crystal; symmetry; case; functional; remark; result
Ga7AlSe5S3; P3m1; +4.5% shear strain between [1-100] and [11-20]; HSE06+D3; -; "calculated smallest direct gap 2.263 eV; energy relative to the unstrained cell 6.350 meV/atom; shear stress 1.786 GPa"
Ti₃Cu; Pm-3m, no. 221; (110) plane strained biaxially by +0.5%; DFT-PBEsol; doubtful; strain normal to the (110) plane -0.745 %
C₂Cl₄N₃P; Cmcm, no. 63; under 1 GPa; DFT (LDA); -; hole mass (harmonic mean over directions) 1.218 m_e
KNp₂Te₆; Immm, no. 71; -; DFT-PBEsol; -; "density of states within about 0.2 eV of the Fermi level 1.742 states/eV per atom; spin polarisation near the Fermi level 91.72 %"
YAuZn; Pnma; -; PET-OMAD-S (machine-learned potential); -; formation energy -0.70 eV per atom
C₅H₈NO₃PS; P2₁/c, no. 14; under 4.5 GPa; DD-r²SCANH; -; calculated band gap 5.24 eV
RuNiAl; P3m1, no. 156; at the lattice parameters of CoNiAl; DFT-PBEsol; -; density of states within about 0.2 eV of the Fermi level 0.983 states/eV per atom
Ta3Ni4; I4/mmm; -; DFT-PBEsol; -; density of states within about 0.2 eV of the Fermi level 0.518 states/eV per atom